Calculated properties

formula  symmetry  system  theory  result
monoclinic NaBi(SO4)2  P2_1/m, no. 11  -  r2SCAN shifted to the HSE06 gap  refractive index extrapolated to infinite wavelength 1.75; optical dielectric constant 3.06; real refractive index (589 nm) 1.77; double refraction at long wavelengths 0.062; birefringence at a wavelength of 589 nm 0.064; Abbe coefficient 44
cubic V15Rh  Pm-3m, no. 221  -  r2SCAN meta-GGA  absorptive part of the interband relative permittivity at 0.5 eV 62; absorptive part of the interband relative permittivity at 0.75 eV 28; absorptive part of the interband relative permittivity at 1 eV 29; absorptive part of the interband relative permittivity at 1.25 eV 26; absorptive part of the interband relative permittivity at 1.5 eV 26; absorptive part of the interband relative permittivity at 2 eV 23
Cr4Ni5Rh4  I4/m  -  r2SCAN meta-GGA  ΔHf 0.0 eV/atom
LiPdCl4  P-1  -  HSE06 hybrid DFT  calculated direct band gap 1.96 eV
orthorhombic ErWC2  Pnma, no. 62  -  r2SCAN meta-GGA  volume 13 Å3/atom
TlRu(SO4)2  C2/m  99Ru Mössbauer spectrum  r2SCAN meta-GGA  Ru isomer shift δ (vs. Ru metal) -0.72 mm/s; eQV_zz(Ru) -1.27 mm/s; Ru-site Vzz -16.4 ×10²¹ V/m²; quadrupole asymmetry parameter for ruthenium 0.64
rhombohedral Ba2PdZnAl6  R-3m, no. 166  -  r2SCAN meta-GGA  absorptive part of the interband relative permittivity at 3 eV 17; absorptive part of the interband relative permittivity at 5 eV 3.8
triclinic KMnBr4  P-1, no. 2  -  r2SCAN+U+rVV10  distance to the convex hull 67 meV/atom; density 3.81 g/cm^3
MoNi4  I4/m  -  r2SCAN meta-GGA  elastic constant C16 -42.3 GPa
tetragonal Mg2Rh5SiP2  P4/mbm, no. 127  -  r2SCAN meta-GGA  absorptive part of the interband relative permittivity at 0.5 eV 51; absorptive part of the interband relative permittivity at 0.75 eV 42; absorptive part of the interband relative permittivity at 1 eV 33; absorptive part of the interband relative permittivity at 1.25 eV 19; absorptive part of the interband relative permittivity at 1.5 eV 17; absorptive part of the interband relative permittivity at 2 eV 13
orthorhombic BaRhIn4  Cmcm, no. 63  -  r2SCAN meta-GGA  In 5p PDOS per atom integrated over occupied states 2.1; occupied In 5p band centre relative to EF -2.55 eV
orthorhombic YRhGa  Pnma, no. 62  -  r2SCAN meta-GGA  perceptual lightness L* 76; CIELAB a* (+ red, − green) -1; b* value 2; CIELAB chroma C* 2
YCo3  R-3m  -  r2SCAN meta-GGA  fractional change in magnetic moment per fractional change in volume 0.91; modulus of hydrostatic compression 121 GPa
monoclinic Y6AuSe2S3  C2/m, no. 12  -  r2SCAN meta-GGA  density of states at the Fermi level 0.37 per eV per atom
trigonal Pd2InTe3  P-3m1, no. 164  -  r2SCAN+rVV10  plasma energy ħω_p 3.51 eV; vF,rms 5.29 ×10⁵ m/s; ρ0 × λ 23.2 ×10⁻¹⁶ Ω m²; ħω_p,min 3.02 eV; largest intraband plasma frequency 3.73 eV; figure of merit ρλ along the optimal transport axis 21.3 ×10⁻¹⁶ Ω m²
orthorhombic ZnAlMoO4  Cmcm, no. 63  -  r2SCAN meta-GGA  antiferromagnetic-to-paramagnetic transition temperature 124 K; magnetic transition temperature (MFA) 691 K; θCW -593 K
Ca3In  P63/mmc  -  r2SCAN meta-GGA  absorptive part of the interband relative permittivity at 0.5 eV 7.6; absorptive part of the interband relative permittivity at 0.75 eV 21; absorptive part of the interband relative permittivity at 1 eV 35; absorptive part of the interband relative permittivity at 1.25 eV 31; absorptive part of the interband relative permittivity at 1.5 eV 27; absorptive part of the interband relative permittivity at 2 eV 14
orthorhombic Li3Mg2NbO6  Fddd, no. 70  -  r2SCAN meta-GGA  average Bader charge of Li 0.90 e; average Bader charge of Mg 1.75 e; average Bader charge of Nb 2.84 e; average Bader charge of O -1.51 e
orthorhombic Nd2Ti3O8Cl2  Pbcn, no. 60  -  r2SCAN shifted to the HSE06 gap  refractive index extrapolated to infinite wavelength 2.07; optical dielectric constant 4.30; real refractive index (589 nm) 2.12; double refraction at long wavelengths 0.030; birefringence at a wavelength of 589 nm 0.037; Abbe coefficient 30
monoclinic Na3YI6  C2, no. 5  -  r2SCAN+rVV10  Y-site Vzz -0.85 ×10²¹ V/m²; quadrupole asymmetry parameter for yttrium 0.61
monoclinic RbKAgBr3  P2_1/m, no. 11  -  r2SCAN+rVV10  Ag–Br nearest-neighbor distance 2.66 Å; K–Br nearest-neighbor distance 3.18 Å; Rb–Br nearest-neighbor distance 3.34 Å
tetragonal MgAg8  I4/mmm, no. 139  -  r2SCAN meta-GGA  plasma energy ħω_p 7.90 eV; vF,rms 12.5 ×10⁵ m/s; ρ0 × λ 10.4 ×10⁻¹⁶ Ω m²; ħω_p,min 7.86 eV; largest intraband plasma frequency 7.98 eV; figure of merit ρλ along the optimal transport axis 10.1 ×10⁻¹⁶ Ω m²
triclinic Li4MnNb2WO12  P1, no. 1  -  r2SCAN+U  maximum local spin magnetic moment μ_spin within a sphere 2.60 μ_B
tetragonal VNiZn2  P4/mmm, no. 123  -  r2SCAN meta-GGA  Ni–Zn nearest-neighbor distance 2.49 Å; V–V nearest-neighbor distance 2.66 Å